We ran DFT-r2SCAN on rhombohedral IrBaF<sub>6</sub> (R-3m, rhombohedral) (+1.5% biaxial strain in the (11-20) plane) and found that its magnetization M is 0.12 Bohr magnetons per atom.
When ScNiF6 (R-3) (at 6 GPa) is calculated with DFT-r2SCAN, the magnetization M is 0.38 Bohr magnetons per atom.